formula  space group  theory  average distance from Br to its 17 nearest neighbors [Å]
LaBiO2IBr  Imm2  HSE06+D3  3.797
Np2O2IBr  Imma  rev-vdW-DF2  3.695